At the PET-OMat-S (machine-learned potential) level, OsMnWZr [I-4m2, #119] shows a θD from elastic constants of 292.2 K.

According to PBEsol, ZnSiCS [P3m1, #156] has a θD from elastic constants of 625.4 K.

According to PBE, Al₂CuNi [P4/mmm, #123] has a θD from elastic constants of 468.1 K.

At the PW91 level, Al₃NAs₂ [I-4m2, #119] shows a θD from elastic constants of 451.9 K.